Task: estimate the DFT (PBEsol) result for orthorhombic Au₃Ga₂B (Pmm2, orthorhombic).
Answer: density of states within about 0.2 eV of the Fermi level 0.309 states/eV per atom, Drude plasma energy (mean over directions) 5.954 eV and resistivity times mean free path, ρλ (mean over directions) 12.75 10⁻¹⁶ Ω m²

Task: estimate the DFT (PBEsol) result for tetragonal MoPtAl₂ (P4/mmm, tetragonal).
Answer: density of states within about 0.2 eV of the Fermi level 0.648 states/eV per atom and mean Fermi velocity 3.843 10⁵ m/s

Task: estimate the DFT (PBEsol) result for tetragonal Sc₂NbZn (P4/mmm, tetragonal) (-3.6% biaxial strain in the (100) plane).
Answer: density of states within about 0.2 eV of the Fermi level 0.923 states/eV per atom, mean Fermi velocity 3.030 10⁵ m/s, energy relative to the unstrained cell 25.49 meV/atom and mean in-plane stress, positive in tension -5.760 GPa

Task: estimate the rev-vdW-DF2 result for monoclinic Ag₆Si (C2/m, monoclinic).
Answer: density of states within about 0.2 eV of the Fermi level 0.253 states/eV per atom

Q: What does HSE03 give for orthorhombic YPd (Cmcm, orthorhombic) (+1.2% uniaxial strain along [010])?
A: The density of states within about 0.2 eV of the Fermi level is 0.598 states/eV per atom, the mean Fermi velocity is 5.150 10⁵ m/s, the energy relative to the unstrained cell is 0.767 meV/atom and the uniaxial stress, positive in tension is 0.911 GPa.

Task: estimate the DFT (PBEsol) result for monoclinic Sr₂ZnSi₃ (Cm, monoclinic) (on the lattice of Sr2ZnAl3) (remark: doubtful: a control may not isolate what it is meant to, or may not be quite as described).
Answer: density of states within about 0.2 eV of the Fermi level 0.451 states/eV per atom, Drude plasma energy (mean over directions) 3.553 eV and resistivity times mean free path, ρλ (mean over directions) 21.58 10⁻¹⁶ Ω m²

Task: estimate the DFT (r2SCAN) result for trigonal Sn₂SiC (P3m1, trigonal) (+2% uniaxial strain along [0001], other dimensions held).
Answer: density of states within about 0.2 eV of the Fermi level 0.167 states/eV per atom

Q: What does hybrid DFT (HSE06) give for tetragonal HfZr₃Pt₂ (P4mm, tetragonal)?
A: The density of states within about 0.2 eV of the Fermi level is 0.413 states/eV per atom, the shear modulus (Hill average) is 63.17 GPa, the Young's modulus (Hill average) is 166.1 GPa, the elastic constant C11 is 251.8 GPa, the elastic constant C12 is 108.6 GPa and the elastic constant C13 is 119.0 GPa.

Q: What does optB88-vdW give for HfTi2C2 (R-3m)?
A: The density of states within about 0.2 eV of the Fermi level is 0.593 states/eV per atom.

Q: What does DFT (r2SCAN) give for tetragonal Zr₂NiSi₂ (P4/mbm, tetragonal)?
A: The density of states within about 0.2 eV of the Fermi level is 0.426 states/eV per atom.

Task: estimate the DFT (LDA) result for trigonal BaLaNi₂Sb₂ (P3̄m1, trigonal).
Answer: density of states within about 0.2 eV of the Fermi level 0.655 states/eV per atom

Q: What does DFT (r2SCAN) give for CdSnSe2 (P4/mmm) (on the lattice of CdPbSe2)?
A: The density of states within about 0.2 eV of the Fermi level is 0.163 states/eV per atom and the mean Fermi velocity is 7.324 10⁵ m/s.

Q: What does hybrid DFT (HSE06) give for tetragonal Ti₃Rh₅ (P4/mmm, tetragonal)?
A: The density of states within about 0.2 eV of the Fermi level is 0.478 states/eV per atom.

Task: estimate the optB86b-vdW result for AuGeSb (P3m1).
Answer: density of states within about 0.2 eV of the Fermi level 0.460 states/eV per atom and mean Fermi velocity 11.24 10⁵ m/s

Task: estimate the DFT (LDA) result for β-ZrSi (Cmcm) (-1.2% uniaxial strain along [010]).
Answer: density of states within about 0.2 eV of the Fermi level 0.289 states/eV per atom

Q: What does DFT (PBEsol) give for Sr2Zn4InGaGe2 (Amm2) (on the lattice of Sr2Zn4AlGaGe2)?
A: The density of states within about 0.2 eV of the Fermi level is 0.238 states/eV per atom.

Task: estimate the MVS result for hexagonal Ta₄SiC₂Sb (P6̄m2, hexagonal).
Answer: density of states within about 0.2 eV of the Fermi level 0.369 states/eV per atom

Task: estimate the DFT (r2SCAN) result for orthorhombic MoCuAl (Fmmm, orthorhombic).
Answer: density of states within about 0.2 eV of the Fermi level 0.453 states/eV per atom, Drude plasma energy (mean over directions) 3.893 eV and resistivity times mean free path, ρλ (mean over directions) 15.30 10⁻¹⁶ Ω m²

Task: estimate the DFT (PBEsol) result for orthorhombic WRu₃ (Pmm2, orthorhombic).
Answer: density of states within about 0.2 eV of the Fermi level 0.859 states/eV per atom, mean Fermi velocity 4.516 10⁵ m/s, shear modulus (Hill average) 182.5 GPa, Young's modulus (Hill average) 463.8 GPa, Drude plasma energy (mean over directions) 6.583 eV and resistivity times mean free path, ρλ (mean over directions) 6.181 10⁻¹⁶ Ω m²

Q: What does WC give for ScAgCd2 (Fm-3m) (+1.6% biaxial strain in the (111) plane, other dimensions held)?
A: The density of states within about 0.2 eV of the Fermi level is 0.476 states/eV per atom and the mean Fermi velocity is 5.564 10⁵ m/s.

Task: estimate the DFT (r2SCAN) result for monoclinic Ru₃Al₅ (P2/m, monoclinic).
Answer: density of states within about 0.2 eV of the Fermi level 0.453 states/eV per atom

Task: estimate the DFT (PBEsol) result for trigonal HfMo₃C₂N₂ (P3m1, trigonal).
Answer: density of states within about 0.2 eV of the Fermi level 0.324 states/eV per atom, shear modulus (Hill average) 214.4 GPa, Young's modulus (Hill average) 528.8 GPa, elastic constant C11 547.9 GPa, elastic constant C12 179.9 GPa and elastic constant C13 203.4 GPa

Task: estimate the LDA (VWN) result for tetragonal niobium digermanide (I4/mmm, tetragonal).
Answer: density of states within about 0.2 eV of the Fermi level 0.321 states/eV per atom and mean Fermi velocity 6.752 10⁵ m/s

Task: estimate the DFT (LDA) result for Nb5Mo3 (P4/mmm) (+1% biaxial strain in the (100) plane).
Answer: density of states within about 0.2 eV of the Fermi level 0.788 states/eV per atom

Task: estimate the DFT (r2SCAN) result for orthorhombic ScNi₄Pb (Cmmm, orthorhombic) (on the lattice of ScNi4Ga).
Answer: density of states within about 0.2 eV of the Fermi level 0.716 states/eV per atom

Q: What does r²SCAN-L give for tetragonal LaRhSiN (P4/nmm, tetragonal)?
A: The density of states within about 0.2 eV of the Fermi level is 0.357 states/eV per atom.

Task: estimate the SCAN+rVV10 result for VMnAl (I4mm).
Answer: density of states within about 0.2 eV of the Fermi level 0.876 states/eV per atom and mean Fermi velocity 2.557 10⁵ m/s

Q: What does DFT (PBEsol) give for AgSbSn (Amm2)?
A: The density of states within about 0.2 eV of the Fermi level is 0.376 states/eV per atom, the mean Fermi velocity is 9.483 10⁵ m/s, the Drude plasma energy (mean over directions) is 7.153 eV and the resistivity times mean free path, ρλ (mean over directions) is 11.15 10⁻¹⁶ Ω m².

Task: estimate the DFT (PBEsol) result for SrZn2Ge2 (P-3m1) (on the lattice of SrSn2Ge2).
Answer: density of states within about 0.2 eV of the Fermi level 0.615 states/eV per atom, Drude plasma energy (mean over directions) 3.364 eV, Drude plasma energy (in the basal plane) 3.203 eV, Drude plasma energy (along c) 3.664 eV, resistivity times mean free path, ρλ (mean over directions) 20.79 10⁻¹⁶ Ω m² and resistivity times mean free path, ρλ (in the basal plane) 21.11 10⁻¹⁶ Ω m²

Q: What does HSE12 give for tetragonal Ta₅W₃ (P4/mmm, tetragonal)?
A: The density of states within about 0.2 eV of the Fermi level is 0.666 states/eV per atom.

Task: estimate the HISS+SOC result for LaYPd2 (P4/mmm).
Answer: density of states within about 0.2 eV of the Fermi level 0.589 states/eV per atom and mean Fermi velocity 6.347 10⁵ m/s

Task: estimate the DFT (PBEsol) result for rhombohedral Ca₂Pt₃Cu (R3̄m, rhombohedral).
Answer: density of states within about 0.2 eV of the Fermi level 0.574 states/eV per atom, shear modulus (Hill average) 58.37 GPa, Young's modulus (Hill average) 152.7 GPa, elastic constant C11 239.3 GPa, elastic constant C12 100.9 GPa and elastic constant C13 76.85 GPa